| formula | space group | functional | magnetization M [Bohr magnetons per atom] |
|---|---|---|---|
| Ta-Ag-Al compound TaAg6Al2 | I4/mmm, No. 139 | r2SCAN meta-GGA | 0.00 |